{"formula": "tin dioxide (SnO2)", "sg": "Ibam", "xc": "r²SCAN", "remark": "without LO-TO splitting", "highest phonon wavenumber at q = 0 (without LO–TO splitting) [cm^-1]": 886, "observed": "SnO2 (rutile, P42/mnm): highest zone-centre phonon 776 cm⁻¹ (single crystal, B2g, Raman)"}
{"formula": "wurtz-kesterite Ag2ZnSiS4", "case": "ε_biax = -1.5% in the (010) plane", "xc": "GGA-PBEsol", "remark": "without LO-TO splitting", "highest phonon wavenumber at q = 0 (without LO–TO splitting) [cm^-1]": 513}
{"formula": "SrNa2SiTe4", "sg": "I-42m", "xc": "PET-OMat-S (machine-learned potential)", "remark": "without LO-TO splitting", "highest phonon wavenumber at q = 0 (without LO–TO splitting) [cm^-1]": 337}
{"formula": "MgIn2SeS3", "sg": "P1", "case": "+1.2% strain applied along the [100] axis", "xc": "GGA-PBEsol", "remark": "without LO-TO splitting", "highest phonon wavenumber at q = 0 (without LO–TO splitting) [cm^-1]": 340}
{"formula": "Sc2Te2S", "sg": "R-3m", "xc": "vdW-DF2", "remark": "without LO-TO splitting", "highest phonon wavenumber at q = 0 (without LO–TO splitting) [cm^-1]": 250}
{"formula": "RbAsS2", "sg": "Cc", "xc": "r²SCAN", "remark": "without LO-TO splitting", "highest phonon wavenumber at q = 0 (without LO–TO splitting) [cm^-1]": 439}
{"formula": "BeAg2TiS4", "sg": "I-42m", "xc": "r²SCAN", "remark": "without LO-TO splitting", "highest phonon wavenumber at q = 0 (without LO–TO splitting) [cm^-1]": 475}
{"formula": "boron tribromide (BBr3)", "sg": "P63/m", "xc": "PET-OMAD-S+D3(BJ) (machine-learned potential)", "remark": "without LO-TO splitting", "highest phonon wavenumber at q = 0 (without LO–TO splitting) [cm^-1]": 794}